DFT results

[SevenNet-l3i5 (machine-learned potential)] Cs2TlMnCl6 (Fm-3m, cubic): bulk elastic modulus = 22 GPa
[DFT (r2SCAN)] Ag2TeI6 (P-31m, trigonal), two-dimensional structure, 1L nanosheet (remark: doubtful: it includes the strain energy of another functional's geometry): ΔEf = -0.35 eV per atom
[PET-OMAD-S (machine-learned potential)] CsCl-type RhIn, substitutional silicon on the rhodium site (Si_{Rh}), on 1 of 16 sublattice sites: substitutional energy = 2.34 eV
[DFT (r2SCAN)] WMoCuAl5 (P4/mmm), Mn substituting for W, 1 in 4: lattice constant a = 3.753 Å, length of lattice vector c = 8.167 Å, mean distance between the dopant and its 12 nearest neighbours = 2.653 Å, volume change per atom = -0.684 %
[r²SCAN+rVV10] Li2HgSiSe4 (I-42m, tetragonal): calculated largest eigenvalue gap in the neighborhood of the Fermi level = 1.643 eV, calculated highest occupied to lowest unoccupied eigenvalue gap = 1.643 eV
[DFT-PBEsol] Ca3C3Cl2 (Cmcm, orthorhombic), substitutional scandium on the calcium site (Sc_{Ca}) (8-fold site), on 1 of 12 sublattice sites: total spin moment per cell = 1 μ_B, largest on-site spin moment = 0.250 μ_B
[PBEsol+DMFT] C15 TiCr2: max. long-lived d moment (PM state) = 0.143 μ_B, largest instantaneous d-shell magnetic moment = 1.987 μ_B
[DFT-PBEsol] Ba4SSe3 (R-3m), (11-20) surface, 6.9 Å film: surface energy γ = 0.73 J/m2
[DFT (r2SCAN)] stannite Cu2ZnSiTe4 (I-42m, tetragonal), substitutional rhodium on the copper site (Rh_{Cu}), on 1 of 10 sublattice sites: lattice constant a = 5.973 Å, length of lattice vector c = 11.94 Å, mean distance between the dopant and its 4 nearest neighbours = 2.546 Å, volume change per atom = 0.152 %
[DD-r²SCANH] α-Mg2C3, substitutional manganese on the magnesium site (Mn_{Mg}), on 1 of 16 sublattice sites: calculated largest eigenvalue gap in the neighborhood of the Fermi level = 2.715 eV, calculated highest occupied to lowest unoccupied eigenvalue gap = 2.715 eV, total spin moment per cell = 5 μ_B, largest on-site spin moment = 4.404 μ_B
[DD-RSH-CAM] KBPO4F (Cc, monoclinic), neutral fluorine vacancy (V_{F}), 48 atoms per supercell (remark: doubtful): calculated largest eigenvalue gap in the neighborhood of the Fermi level = 5.705 eV
[PBEsol+D3] BiSb3S2Se2Te2 (Cm, monoclinic) (remark: doubtful: it includes the strain energy of another functional's geometry): energy of mixing ΔE_mix (reference states: Sb2SSeTe and Bi2SSeTe, both in space group C2/m) = -1.382 meV atom⁻¹